Simulation summary

According to r2SCAN with HSE06 band edges, C at an interstitial site in fluorite calcium fluoride (best-case growth conditions for incorporation, μ_C = 0 eV with the elemental standard state as zero) (remark: a lower state may be missing; an unsure finite-size correction; not checked against measurements) has an E$_{f}$(q = +3, E$_{F}$ = E$_{VBM}$) of -2.14 eV, an E$_{f}$(q = -3, E$_{F}$ = E$_{VBM}$) of 30.44 eV and an E$_{f}$(q = -4, E$_{F}$ = E$_{VBM}$) of 40.58 eV.

According to DLPNO-CCSD(T)/CBS//B3LYP-D4 plus ωB97M-V/SMD solvation, Si–Si bond rupture in aqueous medium with F⁻ as the etching species (silicon represented by the cluster SiH$_{2}$(SiH$_{3}$)–SiH$_{3}$) (1 further explicit water, etchant at 1 mol/L, associative path) (remark: this method missed its lab check; with so few waters the separated reactants lie too high, so the etchant seems too reactive) has a Gibbs free energy of the reactant complex relative to the separated reactants at 25 °C of 23.7 kJ mol⁻¹, a ΔG of TS1 for Si-F bond formation at 25 °C with respect to the separate reactants of 29.7 kJ mol⁻¹, a free energy of intermediate 1 (adduct) at 25 °C with respect to the separated reactants of 17.8 kJ mol⁻¹, a G$_{rel}$ of the second TS (Si–Si bond rupture, 25 °C, zero at the isolated reactants) of 57.8 kJ mol⁻¹, a Gibbs free energy of the second intermediate (bond cleaved, new group on the central atom) relative to the separated reactants at 25 °C of 55.3 kJ mol⁻¹ and an INT3 free energy at 25 °C referenced to infinitely separated reactants (after bond scission, with a new group on the reaction center) of 58.7 kJ mol⁻¹.

At the DD-PBE0 + transition-state theory with r2SCAN prefactors level, a-In-Ga-Zn-O (In:Ga:Zn = 1:4:1) containing an H_i defect (simulation cell of 174 atoms, sample ID 3) (remark: a learned potential made the glass; the activation energy is too high, to judge by measurements) shows a log10 of the defect diffusion coefficient in cm²/s for charge state +1 at 100 °C of -19.4, a log10 of the defect diffusion coefficient in cm²/s for charge state +1 at 200 °C of -15.7, a log10 of the defect diffusion coefficient in cm²/s for charge state +1 at 300 °C of -13.3 and a log10 of the defect diffusion coefficient in cm²/s for charge state +1 at 400 °C of -11.6.

According to PBEsol, strontium-doped ZrO$_{2}$ in the polar Pca2_1 phase, Sr on 3.12% of cation sites with compensating V_O on 1.56% of O sites (in-plane cell vectors of the polar phase's (111) plane scaled by -1% biaxial strain, own orientation of lowest energy, one special quasi-random Zr$_{31}$SrO$_{63}$ cell) (remark: not checked against measurements) has an energy relative to the polar orthorhombic Pca2_1 film of 0.0 meV per formula unit.

According to r2SCAN+rVV10, wurtzite AlN with Zn on 8.33% of the cation sites and Si on 8.33% of the cation sites (stress-free, one quasi-random Al40Zn4Si4N48 cell) (remark: this method missed its lab check) has a basal-plane high-frequency permittivity ε$_{∞}$,11, 3 ∥ c of 4.33 and an ε$_{∞}$,∥ of 4.54.

At the rev-vdW-DF2 level, SiI$_{3}$OH on Si-terminated tetragonal WSi$_{2}$(112) shows a zero-point energy change on adsorption (ΔZPE) of 0.01 eV, a sum of net atomic Bader charges over the adsorbate of 0.03 e, a ΔΦ$_{ads}$ at an area of 1.24 nm² per adsorbate of -0.27 eV and an ω$_{max}$ of the adsorbate (harmonic) of 3295 cm^-1.

At the rev-vdW-DF2 level, NHNH adsorbed on the Ru (0001) facet (remark: this method missed its lab check on binding energies) shows a harmonic free energy of adsorption at 10 Pa and 200 °C of -1.30 eV, a harmonic free energy of adsorption at 10 Pa and 300 °C of -1.03 eV and a harmonic free energy of adsorption at 10 Pa and 400 °C of -0.77 eV.

According to HSE06 at r2SCAN's lattice, the complex formed by an O interstitial and an Al atom occupying a Ga lattice site in IGZO (InGaZnO$_{4}$) in P2/m, no. 10 (Ga and Zn ordered in rows, charge +2, C1 symmetry, local vibrational mode: the 3rd highest of 5, an asymmetric O-O-O stretch) (remark: its lab check passed, but had no case like this) has a harmonic frequency of 921 cm^-1.